First-principles data

At the r2SCAN level, As substituting for Si at the Σ19 (331)[1-10] symmetric tilt grain boundary in diamond-cubic Si (substituting for Si 3.8 Å from the boundary plane, charge 0, one solute atom per 0.97 nm²) (remark: not checked against measurements; a carrier is delocalized, so it depends on the cell's size) shows an energy of the segregated solute minus that of the solute on a substitutional site in bulk Si of -0.07 eV.